Calculated properties

formula & functional & remark & refractive index at 1550 nm \\
\hline
a-Ge–Sb–S (18 at.% Ge, 47 at.% Sb and 35 at.% S) & r2SCAN with HSE06's shift & a learned potential made the glass & 4.262 \\
a-Ge–Si–Se (44 at.% Ge, 22 at.% Si and 34 at.% Se) & r2SCAN with HSE06's shift & a learned potential made the glass & 3.825 \\
a-Ge–Te–Se (11 at.% Ge, 37 at.% Te and 52 at.% Se) & r2SCAN with HSE06's shift & a learned potential made the glass & 3.392 \\
a-Ge–Sb–Te–Se (20 at.% Ge, 22 at.% Sb, 27 at.% Te and 31 at.% Se) & r2SCAN with HSE06's shift & a learned potential made the glass & 4.009 \\